We ran PBE0-D3(BJ) on gaseous ZrF4(py) (py: pyridine) and found that its total dipole moment is 7.34 D, its HOMO energy level is -8.64 eV, its calculated HOMO/LUMO gap, ΔE_H-L is 6.55 eV, its ZPVE is 261.0 kJ mol⁻¹, its standard-state entropy at 298 K is 458 J/(mol K) and its harmonic frequency of the mode with the highest IR intensity is 640 1/cm.